First-principles data

* hafnium disilicide (space group Cmcm, orthorhombic), vacancy–N defect pair (V_Si–N_i), vacancy on the 4c Si site whose nearest neighbor is Si at 2.39 Å: GGA-PBEsol (remark: not checked against measurements) relative formation energy of N (most stable site = 0) under extreme Hf-rich conditions, at which a native defect forms at no energy cost 0.00 eV, relative formation energy of N (most stable site = 0) under extreme Si-rich conditions, at which a native defect forms at no energy cost 1.71 eV, relative formation energy of N (most stable site = 0) at chemical potentials midway between the two limits 0.00 eV
* niobium (space group Im-3m, cubic), vacancy–N defect pair (V_Nb–N_i): r²SCAN (remark: not checked against measurements) ΔEf relative to the most stable N site 2.64 eV